Computed values

## I2LaO2Y [P4mm]
r²SCAN+D4 results
mass density: 5.60 g/cc
formation energy with respect to competing phases: 21 meV per atom

## F2O5Te3 [P2_1]
r²SCAN+rVV10 results
mass density: 5.75 g/cc
cohesive energy (E_coh): 3.76 eV/atom

## AgSe [R-3m]
r²SCAN+rVV10 results
mass density: 6.29 g/cc
formation energy with respect to competing phases: 136 meV per atom
cohesive energy (E_coh): 2.91 eV/atom
DOS(EF): 0.36 per eV per atom

## Hg2SrY [Fm-3m]
r2SCAN meta-GGA results
mass density: 8.62 g/cc
formation energy with respect to competing phases: 58 meV per atom
cohesive energy (E_coh): 2.24 eV/atom
DOS(EF): 0.66 per eV per atom

## ClScTe [Pmmn]
r²SCAN+D4 results
mass density: 3.98 g/cc
formation energy with respect to competing phases: 41 meV per atom

## B2Ir2K [I4/mmm]
r2SCAN meta-GGA results
mass density: 8.12 g/cc
formation energy with respect to competing phases: -64 meV per atom
cohesive energy (E_coh): 5.83 eV/atom
DOS(EF): 0.24 per eV per atom

## Bi3Mg4Na4Sb [Pmc2_1]
r2SCAN meta-GGA results
mass density: 4.72 g/cc
formation energy with respect to competing phases: 43 meV per atom
cohesive energy (E_coh): 2.23 eV/atom

## C3GeTi4 [R-3m]
r2SCAN meta-GGA results
mass density: 5.28 g/cc
formation energy with respect to competing phases: 31 meV per atom
cohesive energy (E_coh): 6.61 eV/atom
DOS(EF): 0.26 per eV per atom

## C3O4Ti6 [R-3m]
r²SCAN+rVV10 results
mass density: 4.79 g/cc
formation energy with respect to competing phases: 106 meV per atom
cohesive energy (E_coh): 7.02 eV/atom
DOS(EF): 0.42 per eV per atom

## SbYZr [I4/mmm]
r²SCAN+rVV10 results
mass density: 6.64 g/cc
formation energy with respect to competing phases: 14 meV per atom
cohesive energy (E_coh): 5.31 eV/atom
DOS(EF): 0.93 per eV per atom

## MnPt2 [Immm]
DFT (PBE) results
mass density: 16.46 g/cc
formation energy with respect to competing phases: 69 meV per atom
cohesive energy (E_coh): 5.31 eV/atom
DOS(EF): 0.79 per eV per atom

## CsH5O5Zr [Cm]
r2SCAN meta-GGA results
mass density: 3.74 g/cc
cohesive energy (E_coh): 4.50 eV/atom

## strontium lanthanum gallate [I4mm]
r2SCAN meta-GGA results
mass density: 6.42 g/cc
formation energy with respect to competing phases: -5 meV per atom
cohesive energy (E_coh): 5.84 eV/atom
expt.: SrLaGaO4 (K2NiF4 type, I4/mmm): density 6.388 g/cm³

## cubic perovskite BaMoO3
r2SCAN meta-GGA results
mass density: 7.01 g/cc
formation energy with respect to competing phases: -24 meV per atom
cohesive energy (E_coh): 5.88 eV/atom
DOS(EF): 0.31 per eV per atom
expt.: density 7.08 g/cm³ (cubic perovskite, theoretical density)

## AcSe2Tl [R-3m]
r2SCAN meta-GGA results
mass density: 7.07 g/cc
formation energy with respect to competing phases: 3 meV per atom
cohesive energy (E_coh): 4.33 eV/atom

## GaNbOs2 [Fm-3m]
r2SCAN meta-GGA results
mass density: 15.10 g/cc
cohesive energy (E_coh): 6.69 eV/atom
DOS(EF): 0.065 per eV per atom

## As2Cu2Li2Sr [R-3m]
r2SCAN meta-GGA results
mass density: 5.04 g/cc
cohesive energy (E_coh): 3.40 eV/atom
DOS(EF): 0.108 per eV per atom

## Li2O2Zn [P4_2/nmc]
r2SCAN meta-GGA results
mass density: 3.85 g/cc
formation energy with respect to competing phases: 43 meV per atom
cohesive energy (E_coh): 3.88 eV/atom

## Al5AsO9 [P-3]
r²SCAN+rVV10 results
mass density: 4.01 g/cc
formation energy with respect to competing phases: 6 meV per atom
cohesive energy (E_coh): 6.18 eV/atom

## InSr2Tl5 [Amm2]
DFT (PBEsol) results
mass density: 9.45 g/cc
DOS(EF): 0.54 per eV per atom

## Cs2Sr2BiAs [P4mm]
r²SCAN+rVV10 results
mass density: 4.49 g/cc
formation energy with respect to competing phases: 19 meV per atom
cohesive energy (E_coh): 2.79 eV/atom

## BaHgSe2 [Pnma]
r²SCAN+rVV10 results
mass density: 6.77 g/cc
formation energy with respect to competing phases: 18 meV per atom
cohesive energy (E_coh): 3.44 eV/atom

## LaAl3P4 [Ama2]
r2SCAN meta-GGA results
mass density: 3.36 g/cc
formation energy with respect to competing phases: 291 meV per atom
cohesive energy (E_coh): 4.25 eV/atom

## Y2BiI [P4/mmm]
r2SCAN meta-GGA results
mass density: 6.97 g/cc
formation energy with respect to competing phases: 250 meV per atom
cohesive energy (E_coh): 3.83 eV/atom
DOS(EF): 0.58 per eV per atom

## selenium trioxide [R-3c]
r2SCAN meta-GGA results
mass density: 5.54 g/cc
formation energy with respect to competing phases: 350 meV per atom
cohesive energy (E_coh): 2.95 eV/atom
expt.: SeO3 (P-421c): density 3.44 g/cm³

## barium tritelluride [P-42_1m]
r²SCAN+rVV10 results
mass density: 6.14 g/cc
formation energy with respect to competing phases: -9 meV per atom
cohesive energy (E_coh): 3.49 eV/atom

## hafnium(IV) nitride [Fd-3m]
r2SCAN meta-GGA results
mass density: 10.63 g/cc
formation energy with respect to competing phases: 18 meV per atom
cohesive energy (E_coh): 7.32 eV/atom
expt.: Hf3N4 (cubic (c-Hf3N4), I-43d): density 13.06 g/cm³

## GePb3Zr5 [P6_3/mcm]
r2SCAN meta-GGA results
mass density: 9.56 g/cc
formation energy with respect to competing phases: -55 meV per atom
cohesive energy (E_coh): 5.11 eV/atom
DOS(EF): 0.56 per eV per atom

## Ru3Si2V3 [R32]
r²SCAN+rVV10 results
mass density: 8.30 g/cc
formation energy with respect to competing phases: 94 meV per atom
cohesive energy (E_coh): 6.11 eV/atom
DOS(EF): 0.86 per eV per atom

## Ac2Hg2In4PtTl2 [P4/mmm]
r2SCAN meta-GGA results
mass density: 10.64 g/cc
formation energy with respect to competing phases: 49 meV per atom
cohesive energy (E_coh): 2.98 eV/atom
DOS(EF): 0.47 per eV per atom

## As2CaRu2 [I4/mmm]
r2SCAN meta-GGA results
mass density: 7.19 g/cc
formation energy with respect to competing phases: -85 meV per atom
cohesive energy (E_coh): 4.82 eV/atom
DOS(EF): 0.27 per eV per atom

## C2LiN4Sc [C2/m]
r²SCAN+D4 results
mass density: 2.45 g/cc
formation energy with respect to competing phases: -21 meV per atom